CaTaRh2 (P4/mmm) | r²SCAN | resistivity–mean free path product along the worst axis 13.5 ×10⁻¹⁶ Ω m²